{"formula": "the Ni adatom on Al/Ni-terminated CsCl-type NiAl(211)", "case": "ideal cut", "xc": "r2SCAN + transition-state theory with r2SCAN vibrations", "remark": "this method missed its lab check on pure metals' adatoms; its lowest form is Ni on Al's site plus Al adatom; uses lower magnetic states in which it wasn't relaxed", "base-10 logarithm of the defect diffusion coefficient (cm²/s) across [01-1] at 300 °C": -8.6, "log10 of the surface diffusion coefficient for mass transport times layer thickness, δD_s in cm³/s, at 100 °C across [01-1] for the stoichiometric crystal": -27.4, "log10 of the surface diffusion coefficient for mass transport times layer thickness, δD_s in cm³/s, at 300 °C across [01-1] for the stoichiometric crystal": -21.3, "log10 of the surface diffusion coefficient for mass transport times layer thickness, δD_s in cm³/s, at 400 °C across [01-1] for the stoichiometric crystal": -19.6}
{"formula": "Al adatom on the Al/Zr-terminated (100) surface of Cu3Au-type Al3Zr", "case": "most stable termination, unreconstructed", "xc": "RPBE + transition-state theory with r2SCAN vibrations", "remark": "the same calculation in r2SCAN missed its lab check on pure metals' adatoms", "lg D_defect (D in cm²/s, 300 °C)": -5.2, "lg(δD) for surface mass transport, δD in cm³/s, T = 100 °C, stoichiometric crystal": -26.8, "lg(δD) for surface mass transport, δD in cm³/s, T = 300 °C, stoichiometric crystal": -20.6, "lg(δD) for surface mass transport, δD in cm³/s, T = 400 °C, stoichiometric crystal": -18.9}
{"formula": "the Ru adatom on Ru/Si-terminated CsCl-type RuSi(211)", "case": "ideal cut", "xc": "r2SCAN + transition-state theory with r2SCAN vibrations", "remark": "this method missed its lab check on pure metals' adatoms; its lowest form is Ru on Si's site plus Si adatom; a lower path may exist; may include the magnetism of the slab's underside; uses lower magnetic states in which it wasn't relaxed; this ideal face wouldn't be stable in equilibrium", "base-10 logarithm of the defect diffusion coefficient (cm²/s) across [01-1] at 300 °C": -15.9, "log10 of the surface diffusion coefficient for mass transport times layer thickness, δD_s in cm³/s, at 100 °C across [01-1] for the stoichiometric crystal": -60.8, "log10 of the surface diffusion coefficient for mass transport times layer thickness, δD_s in cm³/s, at 300 °C across [01-1] for the stoichiometric crystal": -42.7, "log10 of the surface diffusion coefficient for mass transport times layer thickness, δD_s in cm³/s, at 400 °C across [01-1] for the stoichiometric crystal": -37.7}
{"formula": "the Al adatom on Al-terminated D019 Al3Y(10-11)", "case": "ideal cut, lowest-energy termination", "xc": "PBEsol + transition-state theory with r2SCAN vibrations", "remark": "the same calculation in r2SCAN missed its lab check on pure metals' adatoms; this ideal face wouldn't be stable in equilibrium", "log10 D_defect (cm²/s) at 300 °C, ∥ [010]": -8.8, "log10 of the surface-layer thickness–diffusivity product for mass transport (δD, cm^3 s^-1), 100 °C, along [010], at exact stoichiometry": -22.8, "log10 of the surface-layer thickness–diffusivity product for mass transport (δD, cm^3 s^-1), 300 °C, along [010], at exact stoichiometry": -18.4, "log10 of the surface-layer thickness–diffusivity product for mass transport (δD, cm^3 s^-1), 400 °C, along [010], at exact stoichiometry": -17.2}
{"formula": "the Al adatom on Al/Lu-terminated C15 Al2Lu(110)", "case": "ideal cut, lowest-energy termination", "xc": "RPBE + transition-state theory with r2SCAN vibrations", "remark": "the same calculation in r2SCAN missed its lab check on pure metals' adatoms; this ideal face wouldn't be stable in equilibrium", "log10 D_defect (cm²/s) at 300 °C, ∥ [-110]": -14.6}
{"formula": "Al2Ca", "sg": "#227", "case": "vacant calcium site (Va_Ca)", "xc": "PBEsol + transition-state theory with r2SCAN vibrations", "remark": "the same calculation in r2SCAN missed its lab check on diffusion in compounds", "base-10 logarithm of the defect diffusivity in cm²/s at 300 °C": -7.8}
{"formula": "Lu adatom on L12 Al3Lu(111) (Al/Lu-terminated)", "case": "bulk-terminated surface", "xc": "PBEsol + transition-state theory with r2SCAN vibrations", "remark": "the same calculation in r2SCAN missed its lab check on pure metals' adatoms; this ideal face wouldn't be stable in equilibrium", "lg D_defect (D in cm²/s, 300 °C)": -5.6, "lg(δD) for surface mass transport, δD in cm³/s, T = 100 °C, stoichiometric crystal": -34.7, "lg(δD) for surface mass transport, δD in cm³/s, T = 300 °C, stoichiometric crystal": -25.9, "lg(δD) for surface mass transport, δD in cm³/s, T = 400 °C, stoichiometric crystal": -23.5}
{"formula": "RuAl", "sg": "Pm-3m", "case": "Ru on Al's site paired with one Al vacancy", "xc": "PBEsol + transition-state theory with r2SCAN vibrations", "remark": "the same calculation in r2SCAN missed its lab check on diffusion in compounds; its lowest form is Ru vacancy plus 2 × Ru on Al's site; uses lower magnetic states in which it wasn't relaxed", "base-10 logarithm of the defect diffusivity in cm²/s at 300 °C": -26.5}